Simulation summary

crystal, symmetry, system, theory, remark, result
Mg₂Al₂O₅, "Pbam, orthorhombic", -, r2SCAN, -, "calculated smallest direct band-gap energy Eg,dir 5.89 eV"
ScRh₃O₆, "P2₁/c, monoclinic", -, r2SCAN, -, ρ_calc 6.97 g/cm^3; decomposition energy ΔEd (compound minus competing phases) 14 meV/atom; crystal binding energy relative to isolated atoms 5.36 eV atom⁻¹
YCo₂NiZn₂, "Cmmm, orthorhombic", (110) slab, r2SCAN, -, surface formation energy 1.5 J/m^2
Mn3GeC, Pm-3m, -, r2SCAN, -, E_f -0.1 eV atom⁻¹
Ag₂(NO₃)F, "P6̄m2, hexagonal", (101̄1) slab, r2SCAN, perhaps lowered by a distortion, surface formation energy 0.0 J/m^2
ScB₃S₆, "P6₃/m, hexagonal", -, r2SCAN+rVV10, -, total magnetic moment per atom 0.0 μ_B/atom
AgAlSiS₄, "I4̄, tetragonal", -, HSE06, -, calculated energy band gap 4.0 eV
LuFe₃, "R3̄m, rhombohedral", -, r2SCAN with spin-orbit coupling in second variation, -, r2SCAN m_orb at the site with the largest local moment 0.031 μB